Computed values

In4PN2Sb (space group Pm, monoclinic) was studied in mBEEF (remark: doubtful: it includes the strain energy of another functional's geometry), where its formation energy referenced to the Pmm2 phases of In4N3Sb and In4P3Sb equals 37.10 meV/atom.